Calculated properties

InScZnO4 in R3m by GGA-PBEsol => bulk modulus 157 GPa
NiAg3In2 in P-3m1 by PET-OMat-S (machine-learned potential) => bulk modulus 90 GPa
Ti2ZrRh in P4/mmm by PET-OMat-S (machine-learned potential) => bulk modulus 122 GPa
ordered Sn0.6Si0.4 in I41/amd by MACE-MPA-0 (machine-learned potential) => bulk modulus 55 GPa
Ti6Ga2C in P4/mmm by GGA-PBEsol => bulk modulus 142 GPa
Ge2Nb4GaSiSb4 in I-42m by PET-OMat-S (machine-learned potential) => bulk modulus 118 GPa
MoNi6Al in P4/mmm by GGA-PBEsol => bulk modulus 227 GPa
Rb3BrI2 in P-3m1 by BLYP => bulk modulus 11 GPa
Hf3Sc2Zn in P4/mmm by GGA-PBEsol => bulk modulus 90 GPa
Zn2PBr in P-4m2 by GGA-PBEsol => bulk modulus 51 GPa
SrScF5 in P-1 by PET-MAD-S 1.6 (machine-learned potential) => bulk modulus 38 GPa
LuH2I in R-3m by HSE06+D3(BJ) => bulk modulus 45 GPa
Mg2Cd3ZnO6 in C2 by SevenNet-l3i5 (machine-learned potential) => bulk modulus 81 GPa
CaAuZn3 in I4mm by GGA-PBEsol => bulk modulus 71 GPa
RbAuS2 in Pmmm by GGA-PBEsol => bulk modulus 27 GPa
Ca4Sc2Ga4O13 in I-42m by GGA-PBEsol => bulk modulus 86 GPa
SrLaAuGa in F-43m by PET-OMat-S (machine-learned potential) => bulk modulus 48 GPa
YCoF6 in R-3 by MACE-MPA-0 (machine-learned potential) => bulk modulus 6 GPa
Ti2AgCu in P4mm by GGA-PBEsol => bulk modulus 140 GPa
PdPt7In4 in P-1 by SevenNet-0 (machine-learned potential) => bulk modulus 168 GPa
RuCuAl6 in Fm-3m by PET-OMAD-S (machine-learned potential) => bulk modulus 129 GPa
NbMo2C2N in Amm2 by GGA-PBEsol => bulk modulus 357 GPa
Y2RhNi in P4/mmm by HSE => bulk modulus 99 GPa
Hf3W3Ge2Si in P-62m by MACE-MPA-0 (machine-learned potential) => bulk modulus 204 GPa